Simulation summary

Task: estimate the r2SCAN meta-GGA result for Cs2PdF6 (110) (Fm-3m) (6.3 Å slab).
Answer: CBM depth below vacuum 4.67 eV

Q: What does HSE06 hybrid DFT give for HfTiO4 (I-4m2) (remark: doubtful: it includes the strain energy of another functional's geometry)?
A: The mixing energy relative to TiO2 and HfO2 in the I41/amd structure is 26.53 meV per atom.